DFT results

Formula; Space group; System; Theory; Remark; Result
hafnia; Pca2_1; In on the Hf site (InHf), spin state with total moment 0 μB for defect charge -1 and 1 μB for defect charge -2; HISS; one charge is never the lowest (negative U); "configuration-coordinate difference ΔQ between the q = -1 and q = -2 equilibrium geometries 2.42 amu^½ Å; largest single-atom relaxation between charge states -1 and -2 0.29 Å"
4H-silicon carbide; P6_3mc; C–Cl complex (CSi–ClC), hexagonal (h) C site and quasicubic (k) Si site, spin moment 0 μB (q = +3) and 1 μB (q = +2), metastable at q = +2; HISS; -; "configuration-coordinate difference ΔQ between the q = +3 and q = +2 equilibrium geometries 0.68 amu^½ Å; largest single-atom relaxation between charge states +3 and +2 0.07 Å"